rhombohedral Si(NH3)H3I in R3m
functional: r2SCAN+D4
calculated band gap: 4.67 eV

Fr4Sn2S5 in Cm
functional: r2SCAN
volume: 40.4 Å³ per atom